Computed values

rhombohedral Fe1 Ni2 O6 Pd1 [R3, No. 146], at 600 K / r²SCAN+U / frequency below which heat is carried (50%): 84 cm-1 / frequency below which heat is carried (90%): 201 cm-1
orthorhombic Hf1 Te5 [Cmcm, No. 63], at 600 K / r²SCAN+rVV10 / frequency below which heat is carried (50%): 34 cm-1 / frequency below which heat is carried (90%): 95 cm-1
orthorhombic Ba4 S5 Sr1 [Immm, No. 71], at 300 K / r²SCAN+rVV10 / frequency below which heat is carried (50%): 36 cm-1 / frequency below which heat is carried (90%): 92 cm-1
clinopyroxene NaCrGe₂O₆, at 300 K / r²SCAN+U / frequency below which heat is carried (50%): 69 cm-1 / frequency below which heat is carried (90%): 217 cm-1
Ca5SnS6 [C2/m], at 300 K / DFT-r2SCAN / frequency below which heat is carried (50%): 62 cm-1 / frequency below which heat is carried (90%): 221 cm-1
half-Heusler GdNiBi, at 600 K / DFT-r2SCAN / frequency below which heat is carried (50%): 66 cm-1 / frequency below which heat is carried (90%): 115 cm-1
hexagonal diamond Si [P63/mmc], at 600 K / DFT-r2SCAN / frequency below which heat is carried (50%): 112 cm-1 / frequency below which heat is carried (90%): 241 cm-1
BaSrMn2O6 [P63/mmc], at 600 K / r²SCAN+U / frequency below which heat is carried (50%): 93 cm-1 / frequency below which heat is carried (90%): 387 cm-1
triclinic Ag2 Cd1 Ga2 S8 Zn3 [P1, No. 1], at 300 K / DFT-r2SCAN / frequency below which heat is carried (50%): 28 cm-1 / frequency below which heat is carried (90%): 92 cm-1
SrCaAgBi [F-43m], at 300 K / r²SCAN+rVV10 / frequency below which heat is carried (50%): 30 cm-1 / frequency below which heat is carried (90%): 109 cm-1
breathing pyrochlore CuInCr₄Se₈, at 300 K / DFT-r2SCAN / frequency below which heat is carried (50%): 44 cm-1 / frequency below which heat is carried (90%): 102 cm-1
orthorhombic F2 Mg1 [Pbcn, No. 60], at 600 K / DFT-r2SCAN / frequency below which heat is carried (50%): 126 cm-1 / frequency below which heat is carried (90%): 336 cm-1
marcasite-type FeP₂, at 600 K / DFT-r2SCAN / frequency below which heat is carried (50%): 203 cm-1 / frequency below which heat is carried (90%): 335 cm-1
ZnPdPt2O6 [Cmmm], at 600 K / DFT-r2SCAN / frequency below which heat is carried (50%): 67 cm-1 / frequency below which heat is carried (90%): 258 cm-1
monoclinic Ge1 O8 Sr1 V2 [C2/c, No. 15], at 600 K / DFT-r2SCAN / frequency below which heat is carried (50%): 56 cm-1 / frequency below which heat is carried (90%): 397 cm-1
Sr3YIrO6 [R-3c], at 600 K / DFT-r2SCAN / frequency below which heat is carried (50%): 73 cm-1 / frequency below which heat is carried (90%): 173 cm-1
xenotime HoPO₄, at 300 K / DFT-r2SCAN / frequency below which heat is carried (50%): 72 cm-1 / frequency below which heat is carried (90%): 159 cm-1
tetragonal Nb1 O8 Sc1 Si2 [I4̄m2, No. 119], at 600 K / DFT-r2SCAN / frequency below which heat is carried (50%): 118 cm-1 / frequency below which heat is carried (90%): 347 cm-1
cubic Cu1 S8 Sc5 [F4̄3m, No. 216], at 600 K / DFT-r2SCAN / frequency below which heat is carried (50%): 43 cm-1 / frequency below which heat is carried (90%): 134 cm-1
hexagonal F1 La1 Te1 [P6₃/mmc, No. 194], at 600 K / DFT-r2SCAN / frequency below which heat is carried (50%): 64 cm-1 / frequency below which heat is carried (90%): 115 cm-1
monoclinic Ca5 P8 [C2/m, No. 12], at 300 K / DFT-r2SCAN / frequency below which heat is carried (50%): 72 cm-1 / frequency below which heat is carried (90%): 181 cm-1
orthorhombic Au1 Cd1 Rb1 S2 [Pcca, No. 54], at 300 K / r²SCAN+rVV10 / frequency below which heat is carried (50%): 25 cm-1 / frequency below which heat is carried (90%): 97 cm-1
monoclinic Ac1 Bi2 K3 S6 [C2/m, No. 12], at 300 K / r²SCAN+rVV10 / frequency below which heat is carried (50%): 31 cm-1 / frequency below which heat is carried (90%): 91 cm-1
orthorhombic Cd1 Rb1 Tb1 Te3 [Cmcm, No. 63], at 300 K / r²SCAN+rVV10 / frequency below which heat is carried (50%): 30 cm-1 / frequency below which heat is carried (90%): 80 cm-1
tetragonal F8 Pb1 Sr3 [I4/mmm, No. 139], at 300 K / DFT-r2SCAN / frequency below which heat is carried (50%): 43 cm-1 / frequency below which heat is carried (90%): 197 cm-1
orthorhombic Au2 P4 Sr1 [Fddd, No. 70], at 600 K / DFT-r2SCAN / frequency below which heat is carried (50%): 78 cm-1 / frequency below which heat is carried (90%): 227 cm-1
GaAl4P5 [Imm2], at 600 K / DFT-r2SCAN / frequency below which heat is carried (50%): 74 cm-1 / frequency below which heat is carried (90%): 187 cm-1
hexagonal Sn3 Ti5 [P6₃/mcm, No. 193], at 300 K / DFT-r2SCAN / frequency below which heat is carried (50%): 68 cm-1 / frequency below which heat is carried (90%): 178 cm-1
orthorhombic Ba2 Ga1 S5 Sb1 [Pnma, No. 62], at 600 K / r²SCAN+rVV10 / frequency below which heat is carried (50%): 31 cm-1 / frequency below which heat is carried (90%): 66 cm-1
CoSbAsO6 [P-31c], at 300 K / r²SCAN+U / frequency below which heat is carried (50%): 81 cm-1 / frequency below which heat is carried (90%): 226 cm-1
orthorhombic F1 Fe1 O1 [Pmn2₁, No. 31], at 600 K / r²SCAN+U / frequency below which heat is carried (50%): 111 cm-1 / frequency below which heat is carried (90%): 339 cm-1
epsilon-InSe [P-6m2], at 600 K / r²SCAN+rVV10 / frequency below which heat is carried (50%): 39 cm-1 / frequency below which heat is carried (90%): 74 cm-1